Computed values

LAK ΔSCF on r2SCAN geometries run on InGaZnO4 in the amorphous phase, Ga atom (with a share of the trapped electrons; neighbours O at 1.90, 1.90 and 1.91 Å; nearest metal Zn at 2.49 Å; 1.42 Å from the defect) at an O vacancy (charge 0; the missing O was bonded to 2 Ga and 2 Zn; nearest metals Ga at 1.4 Å, Zn at 1.6 Å, Zn at 2.3 Å, Ga at 2.4 Å and Zn at 3.5 Å) (remark: not checked against measurements; a learned potential made the glass) finished: Ga 2p core-level binding energy shift relative to the Ga average in the defect-free film = -0.40 eV
r2SCAN ΔSCF run on monoclinic gallium(III) oxide, P-on-O substitution, charge -1, on the O site with 3 Ga at 1.84 to 1.94 Å, atom: Ga with 3 O at 1.85 to 1.88 Å and 1 P at 2.19 Å, 2.2 Å from the defect (remark: such values missed their lab check, which had only other elements) finished: Ga 2p core-level shift relative to the same site in the perfect crystal = -0.75 eV, Ga 2p core-level binding energy shift relative to the average over Ga sites in the perfect crystal = -0.71 eV, initial-state contribution to the Ga 2p core-level shift relative to the same site in the perfect crystal = -0.31 eV, core-hole screening component of the gallium 2p XPS chemical shift vs. the same crystallographic site in the defect-free crystal = -0.44 eV